OH-terminated m-HfO2(-111) (terminal OH: 2.3 nm⁻², bridging OH: 2.3 nm⁻²), O atom (in C6H19N3OTa; bonded to H and Ta, and to Hf of the surface; donating an H bond to O) of the adsorbed product of the step O-Ta(NMe2)4* + H2O → O-Ta(NMe2)3(OH)* + HNMe2 (earlier: Ta(NMe2)5 binds at O-H and loses NMe2 as HNMe2), adsorbed at an areal density of 0.76/nm² by PBEsol ΔSCF on r²SCAN+rVV10 geometries (remark: its lab check passed, but had no case like this; the product may have lower forms) → core-level O 1s binding energy (from the vacuum level of the adsorbate-free surface, calibrated to one measured line) 536.48 eV, core-level O 1s binding-energy shift (relative to the substrate's own line) 1.13 eV